Calculated properties

Task: estimate the LAK with a full core hole on r²SCAN geometries result for an O atom (neighbours Zn at 1.89 Å (which has 4 O), In at 2.12 Å (5 O), Zn at 2.13 Å (5 O), In at 2.32 Å (6 O)) in amorphous In-Zn oxide (In:Zn = 2:1) (defect-free, quenched sample 7, 1 eV broadening, energy scale calibrated to ZnO's measured peak) (remark: not checked against measurements; a learned potential made the glass).
Answer: O K-edge XANES peak height (absolute cross section, peak 1 of 3) 1.17 Mb, O K-edge absorption cross section at the 2nd of 3 peaks 0.89 Mb and O K-edge absorption cross section at the 3rd of 3 peaks 0.40 Mb

Task: estimate the r²SCAN with half a core hole result for an O atom (neighbours Zn at 1.82 Å (which has 3 O), In at 2.07 Å (6 O), In at 2.12 Å (5 O)) in low-density a-InGaZnO₄ (ρ = 4.75 g/cm³) (defect-free, quenched sample 7, 1 eV broadening, energy scale calibrated to ZnO's measured peak) (remark: not checked against measurements; a learned potential made the glass).
Answer: O K-edge XANES peak height (absolute cross section, peak 1 of 3) 0.97 Mb, O K-edge absorption cross section at the 2nd of 3 peaks 0.72 Mb and O K-edge absorption cross section at the 3rd of 3 peaks 0.77 Mb

Q: What does LAK with a full core hole on r²SCAN geometries give for an O atom (neighbours In at 2.14 Å (which has 6 O), In at 2.20 Å (6 O), In at 2.20 Å (5 O), In at 2.24 Å (6 O)) in amorphous phase of In-Ga-Zn-O with 3:1:1 cation stoichiometry (defect-free, quenched sample 6, 1 eV broadening, energy scale calibrated to ZnO's measured peak) (remark: not checked against measurements; a learned potential made the glass)?
A: The O K-edge XANES peak height (absolute cross section, peak 1 of 3) is 1.27 Mb, the O K-edge absorption cross section at the 2nd of 3 peaks is 0.54 Mb and the O K-edge absorption cross section at the 3rd of 3 peaks is 0.96 Mb.

Task: estimate the LAK with a full core hole on r²SCAN geometries result for an O atom (neighbours Ga at 1.86 Å (which has 4 O), Ga at 1.90 Å (5 O), Ga at 1.90 Å (5 O)) in amorphous In-Ga oxide (In:Ga = 1:5) (defect-free, quenched sample 6, 1 eV broadening, energy scale calibrated to ZnO's measured peak) (remark: not checked against measurements; a learned potential made the glass).
Answer: X-ray absorption cross section at the single peak of the oxygen K edge 1.34 Mb